Calculated properties

According to r²SCAN, Ce2Se2BrCl in P-4m2 (SL with (m, n) = (1, 1)) has a volume of 25.8 Å³ per atom.
According to BLYP, InBiSe2 in R-3m has an energy of formation of -0.48 eV per atom.
At the GGA-PBEsol level, a nanosheet of PbZnSe2 (double layer, 180° relative rotation, Se facing a hollow of the other layer) shows a density of states within about 0.2 eV of the Fermi level of 0.397 states/eV per atom.
At the r2SCAN+rVV10 level, antiperovskite Sr3SnO in Pm-3m shows an energy of formation of -1.75 eV per atom.
According to GGA-PBEsol, CrFeSi2 in Fm-3m has a density of states within about 0.4 eV of the Fermi level of 1.037 states/eV per atom, a spin polarisation near the Fermi level of -40.22 %, a largest spin moment on one atom of 0.823 μB, a magnetocrystalline anisotropy (positive for an easy axis) of 0.000 meV/atom, a magnetocrystalline anisotropy per volume (positive for an easy axis) of 0.000 MJ/m³ and an orbital moment of the most magnetic element of 0.018 μB.
At the SOGGA level, MgHgS2 in I-42d shows an energy of formation of -0.74 eV per atom.
At the HSE level, Sr3Ca3SeTeS4 in C2 (2 + 2 superlattice) shows a volume of 27.4 Å³ per atom.
At the HSE level, chalcopyrite MgSiAs2 in I-42d shows a volume of 23.4 Å³ per atom.